First-principles data

Cs2CrCl4 (No. 139); r²SCAN; V/N 31 A^3/atom
MgHf4N5 (No. 12); r²SCAN; modulus of rigidity 181 GPa; tensile modulus 438 GPa
Ni16GeP5 (P-1), (11-1) surface, no spin; r²SCAN; surface energy per unit area 1.9 J m-2
TlCdCl3 (Pnma), (011) surface; r2SCAN+rVV10; surface energy per unit area 0.4 J m-2
TeSe5 (C2); r2SCAN+rVV10; hydrogenic donor ionization energy E_D 11.6 meV; donor Bohr radius 41.5 angstrom; ε_static (point-charge screening) 14.9
ordered NaIn0.5Al0.5S2 (No. 82); HSE06+D3; calculated minimum direct band gap 3.89 eV; calculated SOC-corrected band gap 3.89 eV; mass density 2.84 g cm⁻³; ΔE vs. competing phases 60 meV per atom
BaIn4Se7 (No. 31); r2SCAN+rVV10; B_0 25 GPa
Ge2AsTe6 (No. 15); r²SCAN; mass density 6.18 g cm⁻³; ΔE vs. competing phases 119 meV per atom; E_coh 2.61 eV/atom; electronic density of states at the Fermi level N(E_F) 0.47 per eV per atom
Ca4Ag3Zn (No. 25), (001) surface; r²SCAN; surface energy per unit area 0.5 J m-2
Y4ThPd15 (P4/mmm), (100) surface; r²SCAN; surface energy per unit area 1.7 J m-2
YTh2 (No. 164); r2SCAN+D4; modulus of rigidity 33 GPa; tensile modulus 82 GPa
CaCu5-type YFe5 (P6/mmm), (20-21) surface; r²SCAN; workfunction 3.7 eV
YScO2 (No. 166); GGA-PBEsol; calculated band gap E_g 0.0 eV
Bi2InO6 (No. 150); r2SCAN+rVV10; net spin moment 0.0 μB/atom
Fe6AlGe (No. 123), (113) surface; r²SCAN; surface energy per unit area 2.0 J m-2
AgCuHgSiSe4 (I-4); r²SCAN; V/N 24 A^3/atom